formula, system, functional, remark, result
a free-standing (100) film of 8 cation layers cut from tetragonal (P42/nmc) Hf0.5Zr0.5O2, "indexed on a 3.6 × 3.6 × 5.2 Å cell, Hf and Zr in alternate planes, 2×1 cell, bare", r2SCAN+rVV10, this method missed its lab check; it may have no barrier to the lower form; only metastable, interlayer relaxation between cation layers 7 and 8 relative to the bulk (numbered from the surface with the higher vacuum level) -15.1 %
unsupported 8-cation-layer (011) slab cleaved from ferroelectric o-HfO2 (Pca21), "polarization along c, NH3 adsorbed on both sides, 1 per side per 37 Å² surface cell", r2SCAN+rVV10, not checked against measurements; it may have no barrier to the lower form; only metastable, relative change in interlayer spacing from the bulk value for cation layers 7 and 8 (layer 1 at the positive face of the polarisation) -11.1 %